Calculated properties

- (CH₃)₂NNH₂(ads) → CH₃N(CH₂)NH₂(ads) + H(ads) on Ir(111) at a NH precoverage of 7.8 nm⁻², surface cell area 1.03 nm²: optB88-vdW//rev-vdW-DF2 (remark: the same calculation in rev-vdW-DF2 missed its lab check on clean surfaces' barriers; the layer has a lower arrangement that the search missed) activation energy (Ea) relative to the adsorbed reactant state 1.54 eV, energy of the activated complex relative to the reactant in the gas phase 0.68 eV